{"compound": "Al2MnO8W(010) surface", "space_group": "No. 65", "system": "d_slab = 9.7 Å", "method": "PBEsol", "electron affinity [eV]": 6.47}
{"compound": "Tl2HgBr4", "space_group": "C2/m", "system": "(110) surface, 8.4 Å film", "method": "AM05", "electron affinity [eV]": 3.17}